HSE06 on r²SCAN+rVV10 geometries predicts that monoclinic (P21/c) HfO2 with La on 6.25% of the cation sites and compensating vacancies on 1.56% of the O sites (clamped to the polar phase's (001) plane at -2% biaxial strain, in its own lowest orientation, one quasi-random Hf30La2O63 cell) (remark: not checked against measurements) has a relative energy with respect to the ferroelectric Pca2_1 film of -26.2 meV per formula unit.
DFT-PBEsol gives Y-doped tetragonal (P42/nmc) HfO₂ with Y on 6.25% of cation sites and compensating vacancies on 1.56% of O sites (epitaxially strained to the (111) plane of the polar phase at 0% biaxial strain, in its own lowest-energy orientation, single Hf₃₀Y₂O₆₃ SQS) (remark: the same calculation in r2SCAN+rVV10 missed its lab check) a relative energy with respect to the ferroelectric Pca2_1 film of 36.6 meV per formula unit.
DFT (r2SCAN) gives Zn-doped tetragonal (P42/nmc) Hf₀.₅Zr₀.₅O₂ with Zn on 3.12% of cation sites and compensating vacancies on 1.56% of O sites (epitaxially strained to the (111) plane of the polar phase at +2% biaxial strain, in its own lowest-energy orientation, single Zr₁₆Hf₁₅ZnO₆₃ SQS) (remark: the same calculation in r2SCAN+rVV10 missed its lab check; the tetragonal cell is distorted, and is tetragonal only on average) a relative energy with respect to the ferroelectric Pca2_1 film of 10.9 meV per formula unit.
r²SCAN+rVV10 gives monoclinic ZrO₂, space group P21/c, doped with lanthanum (6.25% of cation sites) and containing 1.56% compensating oxygen vacancies (epitaxially strained to the (001) plane of the polar phase at 0% biaxial strain, in its own lowest-energy orientation, single Zr₃₀La₂O₆₃ SQS) (remark: not checked against measurements) a relative energy with respect to the ferroelectric Pca2_1 film of -6.7 meV per formula unit.
DFT (r2SCAN) gives HfO₂ in the antipolar Pbca structure with a cation-site Ti doping level of 6.25% (epitaxially strained to the (111) plane of the polar phase at -2% biaxial strain, in its own lowest-energy orientation, single Hf₃₀Ti₂O₆₄ SQS) (remark: not checked against measurements) a relative energy with respect to the ferroelectric Pca2_1 film of -23.2 meV per formula unit.
DFT (LDA) gives polar orthorhombic (Pca21) ZrO2 with Ga on 6.25% of the cation sites and compensating vacancies on 1.56% of the O sites (clamped to the polar phase's (001) plane at -2% biaxial strain, in its own lowest orientation, one quasi-random Zr30Ga2O63 cell) (remark: not checked against measurements) a relative energy with respect to the ferroelectric Pca2_1 film of -22.2 meV per formula unit.
DFT (LDA) predicts that Ti-substituted ZrO₂ (monoclinic, P21/c) with a Ti cation fraction of 12.5% (epitaxially strained to the (001) plane of the polar phase at -2% biaxial strain, in its own lowest-energy orientation, single Zr₂₈Ti₄O₆₄ SQS) (remark: not checked against measurements) has a relative energy with respect to the ferroelectric Pca2_1 film of -37.4 meV per formula unit.
r²SCAN+rVV10 predicts that orthorhombic antipolar Hf₀.₅Zr₀.₅O₂ (space group No. 61, Pbca) containing strontium on 3.12% of its cation sites and charge-balancing oxygen vacancies on 1.56% of its O sites (epitaxially strained to the (001) plane of the polar phase at +1% biaxial strain, in its own lowest-energy orientation, single Zr₁₆Hf₁₅SrO₆₃ SQS) (remark: not checked against measurements) has a relative energy with respect to the ferroelectric Pca2_1 film of -21.1 meV per formula unit.
DFT (LDA) predicts that antipolar orthorhombic (Pbca) HfO2 with Sc on 6.25% of the cation sites and compensating vacancies on 1.56% of the O sites (clamped to the polar phase's (001) plane at -2% biaxial strain, in its own lowest orientation, one quasi-random Hf30Sc2O63 cell) (remark: not checked against measurements) has a relative energy with respect to the ferroelectric Pca2_1 film of -47.3 meV per formula unit.
DFT (LDA) predicts that Sr-doped tetragonal (P42/nmc) HfO₂ with Sr on 6.25% of cation sites and compensating vacancies on 3.12% of O sites (epitaxially strained to the (001) plane of the polar phase at 0% biaxial strain, in its own lowest-energy orientation, single Hf₃₀Sr₂O₆₂ SQS) (remark: the same calculation in r2SCAN+rVV10 missed its lab check; the tetragonal cell is distorted, and is tetragonal only on average) has a relative energy with respect to the ferroelectric Pca2_1 film of -5.3 meV per formula unit.
DFT (r2SCAN) gives monoclinic (P21/c) HfO2 with In on 6.25% of the cation sites and compensating vacancies on 1.56% of the O sites (clamped to the polar phase's (111) plane at +2% biaxial strain, in its own lowest orientation, one quasi-random Hf30In2O63 cell) (remark: not checked against measurements) a relative energy with respect to the ferroelectric Pca2_1 film of -15.4 meV per formula unit.
DFT (r2SCAN) gives monoclinic (P21/c) HfO2 with Al on 6.25% of the cation sites and Nb on 6.25% of the cation sites (clamped to the polar phase's (001) plane at 0% biaxial strain, in its own lowest orientation, one quasi-random Hf28Al2Nb2O64 cell) (remark: not checked against measurements) a relative energy with respect to the ferroelectric Pca2_1 film of -38.5 meV per formula unit.